First-principles data

formula	space group	case	method	remark	result
RbLiI2	Cmcm	-	PBEsol+D3	-	volume 37.4 Å³ per atom
PdPtGeSi	Pmn21	fixed PtNiGeSi cell	HSEsol+SOC	-	density of states within about 0.2 eV of the Fermi level 0.199 states/eV per atom
Mo3Nb	Fm-3m	-	HSE06	-	volume 15.9 Å³ per atom
Al2AgO3Br	Cm	-	optB88-vdW	-	energy of formation -2.24 eV per atom
Ga2AgLiS4	I-4	-	PBEsol	-	bulk modulus 58 GPa
CdAgCuGeTe4	I-4	-	PET-OMAD-S (machine-learned potential)	-	bulk modulus 48 GPa
AlGaPBi	Cc	-	r²SCAN	-	lattice constant a 8.360 Å; lattice constant b 8.359 Å; lattice constant c 7.172 Å; density 5.487 g/cm³; mean distance to the nearest neighbour 2.474 Å; β of the conventional cell 125.6 °
Zn2TiSi	P4/mmm	under biaxial strain of -1% in the (001) plane	PBEsol	-	density of states within about 0.2 eV of the Fermi level 0.313 states/eV per atom; mean Fermi velocity 6.098 10⁵ m/s; energy relative to the unstrained cell 2.669 meV/atom; mean in-plane stress, positive in tension -2.897 GPa
Pb4Mg2S3Se3	C2/m	on the lattice of Pb4Cd2S3Se3	r²SCAN	-	mean distance to the nearest neighbour 2.813 Å; mean distance from the Mg site to its 6 nearest neighbours 2.825 Å
Zn4MgTe3Se2	P1	-	optB88-vdW	doubtful: it includes the strain energy of another functional's geometry	energy of formation -0.63 eV per atom
PtYP2	I-4m2	-	SevenNet-0 (machine-learned potential)	-	energy of formation -1.07 eV per atom
CdPb2Se2Te	P3m1	-	HSE06	-	calculated band gap 0.74 eV
InTlNa2Br4	P2/m	uniaxial strain ∥ [100]: -3%	r²SCAN	-	volume 31.0 Å³ per atom
IrAl3	Pm-3n	-	SCAN	-	energy of formation -0.78 eV per atom
GaAl5Te6	Cm	-	r2SCAN+rVV10	doubtful: it includes the strain energy of another functional's geometry	energy of formation -0.44 eV per atom
Ti2Sn	P63/mmc	-3% biaxial strain in the (0001) plane	HSE06	-	energy relative to the unstrained cell 36.51 meV/atom; mean in-plane stress, positive in tension -11.50 GPa
AgLiS	Cmme	-	rSCAN	-	hole mass (harmonic mean over directions) 0.504 m_e
In2NP	Pmm2	-	HSE06	doubtful: it includes the strain energy of another functional's geometry	energy of formation 0.01 eV per atom
ZnZrO3 (zinc zirconate)	R-3	-	rigid-ion Morse (force field)	-	bulk modulus 148 GPa
InScY2N4	Pmm2	uniaxial strain ∥ [001]: -2.4%	PBEsol	-	energy relative to the unstrained cell 7.672 meV/atom; uniaxial stress, positive in tension -7.782 GPa
Sb2Se2Te	R-3m	uniaxial [11-20] strain of -3%, laterally clamped	LDA	-	energy relative to the unstrained cell 7.812 meV/atom; uniaxial stress, positive in tension -3.155 GPa
InAu2CuSb2	P-4m2	-	r2SCAN-L	-	energy of formation 0.06 eV per atom
AlIn6P5As2	R3m	-	r2SCAN+D3(BJ)-ATM	-	calculated band gap 0.85 eV
Al2BaH2	P-3m1	-	PET-OMAD-S (machine-learned potential)	-	energy of formation -0.37 eV per atom